Calculated properties

* LaCuIn<sub>3</sub> in I4mm: r²SCAN+SOC mean atomic volume 23.9 A^3/atom
* Sn<sub>2</sub>Cd<sub>3</sub>SSe<sub>4</sub> in R3m: HISS (remark: doubtful) computed VBM–CBM gap 0.55 eV
* NbMoS<sub>4</sub> in Amm2: HSE06+D3(BJ) ΔH<sub>f</sub> -1.15 eV/atom
* ZnAlBO<sub>4</sub> in I-4, +0.8% biaxial strain in the (001) plane: r2SCAN strain energy 0.802 meV per atom, avg. in-plane stress (+ = tension) 1.596 GPa
* Sc<sub>2</sub>GeSb<sub>2</sub>Te<sub>7</sub> in P-3m1: HSE06 computed min. direct gap 0.788 eV
* KAg2YCl6 in R-3: GW (G₀W₀@HSE06) computed VBM–CBM gap 5.94 eV
* K<sub>2</sub>AcLaS<sub>4</sub> in P2/m: r²SCAN+D3(BJ) ΔH<sub>f</sub> -2.28 eV/atom
* Li3NbS3Te in R3m, +1% biaxial strain in the (0001) plane: PBEsol total (electronic + ionic) dielectric constant 4.6
* BaPtN in P4<sub>2</sub>/mmc: PBEsol single-crystal elastic constant C33 124.8 GPa, single-crystal elastic constant C44 33.44 GPa, Poisson's ratio from the Hill-averaged bulk and shear moduli 0.310, longitudinal sound speed in the polycrystalline material 4.180 km/s, aggregate shear-wave velocity V<sub>S</sub> 2.195 km/s, Debye characteristic temperature from elastic data 267.5 K
* Ca<sub>2</sub>MgNP in P4/mmm: SevenNet-0 (machine-learned potential) ΔH<sub>f</sub> -0.94 eV/atom
* BaAg<sub>2</sub>SiSe<sub>4</sub> in I-42m, +1% biaxial strain in the (001) plane: HISS computed VBM–CBM gap 1.61 eV; vs experimental value: unstrained BaAg2SiSe4 (tetragonal, I-42m): band gap 1.83 eV
* Y2ScZn3 in P4/mmm: PBEsol lowest zone-centre optic mode frequency (negative when imaginary) 88.68 cm-1, ab-plane electron-phonon resistivity at 300 K 58.91 uOhm cm, 300 K lattice-scattering resistivity along c 88.42 uOhm cm, electron-phonon coupling constant λ 0.555, average distance an electron travels between collisions at 300 K 2.035 nm
* ZrRuAuZn in I-4m2: PBEsol electronic DOS in a window of about ±0.2 eV centered on the Fermi energy 0.412 states/eV per atom, mean carrier speed at the Fermi energy 5.443 10⁵ m/s, G<sub>VRH</sub> 55.77 GPa, polycrystalline Young's modulus (Hill) 151.6 GPa, single-crystal elastic constant C11 211.0 GPa, single-crystal elastic constant C12 165.2 GPa
* HfSnSSe3 in P3m1, at 4 GPa: CAM-B3LYP computed min. direct gap 4.659 eV
* TaRh<sub>2</sub>Al in P4/mmm: r2SCAN electronic DOS in a window of about ±0.2 eV centered on the Fermi energy 0.479 states/eV per atom, mean carrier speed at the Fermi energy 6.179 10⁵ m/s
* LuSi<sub>2</sub>NbO<sub>8</sub> in I-4m2: PET-OMat-S (machine-learned potential) (remark: without LO-TO splitting) maximum zone-center phonon frequency (no LO-TO splitting) 1019 cm-1